Within r²SCAN+rVV10, indium arsenate (InAsO₄) (I4₁/a) is found to have a ρ_calc of 6.52 g/cm3 and an atomization energy per atom of 4.50 eV per atom.
Within PET-MAD corrected by r²SCAN, by classical dynamics, F₁₁NaZnZr₂ (C2/m) (remark: an upper limit) is found to have a log10 tracer self-diffusion coefficient of fluorine at 800 K with no defects introduced (DFT-corrected force-field MD, value or upper bound) of -8.52 cm²/s and a log F-ion conductivity (or upper bound) of the defect-free crystal at 800 K of -3.36 log₁₀ of S/cm.
Within DFT-PBE, the (100) surface of Ca3Pb (Pm-3m) is found to have a surface energy of 0.7 J/m^2.
LaLiTe₂ (R3̄m) was studied in r²SCAN+rVV10, where its ρ_calc equals 5.29 g/cm3, its E_compound − E_competing phases equals 30 meV/atom and its atomization energy per atom equals 4.29 eV per atom.